Calculated properties

hydroxylated α-Al2O3(0001), with 15.3 bridging OH per nm², band of the O-H stretch of hydrogen-bonded OH bonded to two Al (the lower in wavenumber of 2 such; one mode per cell) at the reacting site before the step O-H* + O-HfCl3* → (O)2HfCl2* + HCl (earlier: HfCl4 binds at O-H and loses Cl as HCl), 1.4 nm² cell by r²SCAN+rVV10 (remark: such values missed their lab check in r2SCAN+rVV10) -> harmonic frequency 3608 cm-1, harmonic wavenumber after deuteration (H → D) 2627 cm-1
S_P-doped InAlP2 (P-4m2) at 3.12% site fraction, 6.8×10²⁰ S/cm³, ordered alloy supercell, periodic charge-neutral doping, pristine r2SCAN lattice constants, SOC not included by TASK on r²SCAN geometries (remark: not checked against measurements; the sampled k-points may miss some valleys) -> height of the Fermi level above the conduction band bottom in the undoped crystal with the same free-electron density and a uniform neutralising background 0.170 eV
cleavage of free Fe(CO)3(PF3)⁺ into Fe(CO)3 and PF3 with the charge remaining on Fe(CO)3 by ωB97M-V//ωB97X-D3(BJ) (remark: not checked against measurements; far from the other functionals; a ground state's spin is unsure) -> D(0 K) 0.80 eV
1.4×10²¹ cm⁻³ Si-doped GaAlAs2 (P-4m2 host, As-site dopant fraction 6.25%), ordered alloy supercell, periodic charge-neutral doping, pristine r2SCAN lattice constants, SOC not included by LAK on r²SCAN geometries (remark: not checked against measurements) -> ΔE_C on doping, lowest sublevel of the split edge 0.066 eV, Bloch spectral weight of the lowest-lying level of the split CB edge 50 %, ΔE_C on doping, 2nd-lowest sublevel of the split edge 0.171 eV, unfolded spectral weight of the second-lowest component of the split conduction band minimum 48 %
AlI3 adsorbed on Al/Sc-terminated Al3Sc(111) precovered with 2.5 Me-amd per nm², 2.03 nm² cell, Me-amd: N,N'-dimethylacetamidinate by rev-vdW-DF2 (remark: this method missed its lab check on clean surfaces; an adsorbed state may be short-lived; it may split as it lands) -> adsorption energy E_ads (negative = bound) -2.04 eV
wurtzite gallium(III) nitride in P6_3mc, Fe_Ga–Sn_Ga complex, charge +1, spin 5/2, about Cs symmetry, nucleus: Ga with 4 N at 1.94 to 1.95 Å, 3.17 Å from the atom with the most spin, mean of 2 alike by PBEsol on HSE06 geometries -> C_Q(⁶⁹Ga) 3.92 MHz, local spin population from Voronoi analysis 0.015 electrons
added nitrogen atom in amorphous TiN, no ZPVE, mean of per-cell values by RPBE on rescaled r²SCAN geometries (remark: not checked against measurements; exchange with the host's own atoms wasn't searched, and may be easier; for H in metallic glasses such barriers are mostly above the measured ones; a learned potential made the glass) -> activation energy of permeability (per atom, from N2 gas) 1.64 eV
TiAl3 in I4/mmm, Br trapped at a vacancy of Ti, Br next to 3 Ti and 9 Al, one Al atom moved from its own site to a site of Ti by r2SCAN (remark: not checked against measurements) -> vacancy trapping energy of interstitial bromine neglecting zero-point energy (positive when trapping is favorable) 3.54 eV, interstitial Br–vacancy binding energy including zero-point energy (positive = attractive) 3.54 eV
Hf(CH3NCH2)* → Hf* + CH3NCH2* (HfSi(210), b < c < a, Si-terminated) by harmonic transition-state theory on optB88-vdW//rev-vdW-DF2 (remark: the same calculation in rev-vdW-DF2 missed its lab check on barriers; the saddle has no imaginary mode on a rigid slab) -> decadic logarithm of the forward rate coefficient in s⁻¹ at 200 °C -1.9, decadic logarithm of the forward rate coefficient in s⁻¹ at 300 °C 0.5, decadic logarithm of the forward rate coefficient in s⁻¹ at 400 °C 2.2, log10 k_b (s⁻¹ per site, unit coverages) at 300 °C 11.1
O2 adsorbed at the bare (110) facet of InAs, non-dissociative adsorption, θ = 0.64 nm⁻² by rev-vdW-DF2//r²SCAN+rVV10 (remark: the same calculation in r2SCAN+rVV10 missed its lab check; a bond of the surface opens) -> adsorption energy (negative if bound) -1.07 eV
amorphous InGaO_x (In/Ga = 2/1), O atom (bonded to 2 In and 1 Ga; 2.65 Å from the defect) at interstitial H (charge -1; as H on metal; nearest metals In at 1.9 Å, In at 1.9 Å, Ga at 2.3 Å, In at 3.2 Å and Ga at 3.3 Å) by r2SCAN (remark: not checked against measurements; a learned potential made the glass; usually not the lowest form at this charge; without the cell's charged background, about 0.2 eV higher per unit of positive charge; with the core hole its sign may differ) -> initial-state O 1s core-level shift (CLS) from the mean O binding energy in the defect-free film -0.46 eV, initial-state O 1s core-level binding energy shift relative to the same atom in the defect-free structure 0.01 eV
one Sc atom filling a single Ti vacancy 3.1 Å beneath the Si/Ti-terminated (210) facet of TiSi, setting with a > c > b by rev-vdW-DF2 -> Δz of Sc from the topmost clean-surface atoms (positive outward) -3.12 Å, Sc off-centering distance 0.03 Å, Sc–Si NN distance 2.62 Å, Sc–Ti NN distance 3.06 Å, Bader net atomic charge Q(Sc) 1.27 e, largest host-lattice atomic displacement u_max 0.09 Å
amorphous InZnO_x (In/Zn = 2/1), Zn atom (bonded to 4 O; 2.46 Å from the defect) at interstitial H (charge -1; as a hydroxyl; nearest metals Zn at 2.5 Å, Zn at 2.6 Å, In at 2.7 Å, In at 2.8 Å and In at 2.9 Å) by HSE06 on r²SCAN geometries (remark: such values missed their lab check; a learned potential made the glass; metals trap two of the electrons, and in HSE06 such forms are almost never as stable as charge +1; includes a lasting rearrangement of the glass) -> ⁶⁷Zn NMR quadrupolar coupling parameter C_Q 19.1 MHz
in-plane Bi diffusion along the coincidence interface between Cu(111) and Si-terminated 3C-SiC(111), 13:9 surface unit cells, twist angle 13.9°, in-plane strain in SiC of -1.4% and -1.4% by r2SCAN (remark: this method missed its lab check; an idealized interface) -> Bi–V pair migration energy along [-101] (Cu sites) 1.23 eV, Bi–V pair migration energy along [1-21] (Cu sites) 1.23 eV
tetragonal P42/nmc HfO2 with Y substituting 3.12% of the cation sites and H substituting 1.56% of the anion sites, zero external stress, random alloy modelled by one Hf31YO63H SQS by HSE06 (remark: not checked against measurements; the tetragonal cell is distorted, and is tetragonal only on average) -> shortest pseudocubic lattice parameter 5.078 Å, intermediate axis length of the pseudocubic unit cell 5.085 Å, longest pseudocubic lattice constant 5.226 Å
zinc-blende gallium(III) antimonide in F-43m, Vac_Sb–H_i complex, charge +2, C3v symmetry, local vibrational mode: the highest of 2, mainly a stretch of Ga-H by HSE06 at r²SCAN's lattice -> harmonic wavenumber for a supercell of 64 lattice sites with single-k-point sampling 1732 cm-1